Simulation summary

According to r2SCAN, Si-site P at the symmetric tilt grain boundary with (112) boundary plane and [1-10] tilt axis in C11b MoSi2 (substituting for Si on the boundary plane, one solute atom per 0.82 nm²) (remark: not checked against measurements; the solute relaxes over 1 Å off that site) has a segregation energy from a substitutional site in bulk MoSi2 (negative if bound) of -0.78 eV.